Computed values

* Mg7In2Ga (space group P3m1, #156), neutral missing magnesium atom (v_{Mg}) (next to 4 In and 6 Mg), 70-atom host supercell: DFT (r2SCAN) mean outward shift of the defect site's first shell of neighbours -0.196 Å, largest shift of a host atom 2.401 Å
* YPdAs (space group P31m), neutral Pd vacancy, 27-atom cell: DFT (r2SCAN) mean outward shift of the defect site's first shell of neighbours 0.001 Å, largest shift of a host atom 0.076 Å
* TiPt2S2Se4 (space group P-3m1, #164), neutral missing sulfur atom (v_{S}), 36-atom host supercell: r2SCAN+D3(BJ) mean outward shift of the defect site's first shell of neighbours 0.301 Å, largest shift of a host atom 0.316 Å
* RbMgSb (space group P4/nmm, #129), neutral missing magnesium atom (v_{Mg}), 48-atom host supercell: DFT (r2SCAN) mean outward shift of the defect site's first shell of neighbours 0.049 Å, largest shift of a host atom 0.190 Å
* Ta2W2S7Te (space group P3m1, #156), neutral missing sulfur atom (v_{S}) (site 5 of 7), 36-atom host supercell: r2SCAN+D3(BJ) mean outward shift of the defect site's first shell of neighbours 0.200 Å, largest shift of a host atom 0.548 Å
* Ti2WMoS8 (space group Imm2, #44), neutral tungsten antisite on the titanium site (W_{Ti}), 24-atom host supercell: r2SCAN+D3(BJ) mean outward shift of the defect site's first shell of neighbours -0.019 Å, largest shift of a host atom 0.028 Å
* ScNi2Au (space group P4/mmm, #123), neutral scandium antisite on the gold site (Sc_{Au}), 32-atom host supercell: DFT (r2SCAN) mean outward shift of the defect site's first shell of neighbours 0.036 Å, largest shift of a host atom 0.102 Å
* In2Ga4N5As (space group P3), neutral N vacancy (next to 4 Ga), 36-atom cell: DFT (r2SCAN) mean outward shift of the defect site's first shell of neighbours 0.005 Å, largest shift of a host atom 0.224 Å